Computed values

compound, system, method, remark, result
chlorine substituting for oxygen in amorphous InGaZnO₄ with a low density of 5.53 g/cm³, "on the site of the oxygen atom that had bonds of 1.85, 1.93 and 2.14 Å to Ga, Zn and In, E_F at the bottom of the conduction band, with respect to ½Cl₂ and ½O₂", DD-PBE0, a learned potential made the glass; not checked against measurements; one site in one model; includes a lasting rearrangement of the glass, formation energy (charge +1) 1.61 eV
"Mn adatom on porous free-standing graphene lacking one six-atom ring, the 6 dangling-bond edge atoms each capped by one F", transition-state structure for through-plane migration across the sheet, r2SCAN+rVV10, the spin state depends on the k-mesh; the top is a crossing of two electronic states, Hirshfeld moment of Mn 5.03 μB; net spin moment 5.14 μB